Computed values

formula & space group & method & result \\
\hline
rhombohedral Ir$_5$Ge$_3$ & R$\bar{3}$m, rhombohedral & r2SCAN & ρ$_{calc}$ 15.83 g/cm^3; energy relative to the most stable decomposition products 118 meV per atom; cohesive energy E$_c$ 6.04 eV per atom; electronic DOS g(E$_F$) 0.34 per eV per atom \\
hexagonal RbAl$_6$Si$_2$F$_{27}$ & P$\bar{6}$m2, hexagonal & r2SCAN & ρ$_{calc}$ 2.45 g/cm^3; energy relative to the most stable decomposition products 35 meV per atom; cohesive energy E$_c$ 5.21 eV per atom \\
ZrNbGaGe3 & C2 & r2SCAN & ρ$_{calc}$ 7.61 g/cm^3; energy relative to the most stable decomposition products 89 meV per atom; cohesive energy E$_c$ 4.85 eV per atom; electronic DOS g(E$_F$) 0.30 per eV per atom \\
hexagonal Tb$_6$FeSb$_2$ & P$\bar{6}$2m, hexagonal & r2SCAN & ρ$_{calc}$ 8.44 g/cm^3; electronic DOS g(E$_F$) 0.75 per eV per atom \\
cubic Ti$_6$NiPd & F4$_1$32, cubic & r2SCAN & ρ$_{calc}$ 6.04 g/cm^3; energy relative to the most stable decomposition products 16 meV per atom; cohesive energy E$_c$ 4.87 eV per atom; electronic DOS g(E$_F$) 0.79 per eV per atom \\
trigonal Pt$_2$Zr$_5$N$_4$ & P$\bar{3}$m1, trigonal & r2SCAN & ρ$_{calc}$ 9.81 g/cm^3; energy relative to the most stable decomposition products 174 meV per atom; cohesive energy E$_c$ 6.92 eV per atom; electronic DOS g(E$_F$) 0.36 per eV per atom \\
NiCuGe & P63/mmc & r2SCAN & ρ$_{calc}$ 8.90 g/cm^3; energy relative to the most stable decomposition products 80 meV per atom; cohesive energy E$_c$ 4.23 eV per atom; electronic DOS g(E$_F$) 0.30 per eV per atom \\
NbSiP & Pnma & r2SCAN & ρ$_{calc}$ 5.58 g/cm^3; energy relative to the most stable decomposition products 56 meV per atom; cohesive energy E$_c$ 5.51 eV per atom; electronic DOS g(E$_F$) 0.15 per eV per atom \\